Pd4Ga3Si (space group R3) / linear response in PBEsol / λ_ep: 0.23